Computed values

When niobium triselenide (NbSe₃) (P2₁/m, monoclinic) is calculated with r²SCAN+D3(BJ), the energy of formation is -0.76 eV per atom.

We ran DFT (PBEsol) on Ni₅CuSb₂ (R3̄m, rhombohedral) (R3̄m-ordered, unlike-pair fraction 50%) and found that its density of states within about 0.4 eV of the Fermi level is 0.836 states/eV per atom and its energy relative to the R-3m order with 100% unlike pairs is 110.8 meV/atom.

We ran HSE06 hybrid DFT on Mg3Pb4S7 (R-3m) (+0.75% shear strain between [1-100] and [0001]) and found that its theoretical smallest direct gap is 1.359 eV, its energy relative to the unstrained cell is 0.191 meV/atom and its shear stress is 0.350 GPa.

We ran DFT (PBEsol) on Lu2ScO2 (I4/mmm) and found that its elastic constant C33 is 82.43 GPa, its elastic constant C44 is 18.53 GPa, its Poisson's ratio (Hill average) is 0.273, its longitudinal speed of sound in a polycrystal is 3.821 km/s, its transverse speed of sound in a polycrystal is 2.134 km/s and its elastic Debye temperature is 255.9 K.